compound, theory, remark, "Ga coordination number distribution, CN = 4 [%]", "Ga coordination number distribution, CN = 5 [%]", "Ga coordination number distribution, CN = 6 [%]"
"Ga-Zn-O in the amorphous phase, cation composition Ga:Zn = 1:2", r²SCAN, a learned potential made the glass, 87, 12, 1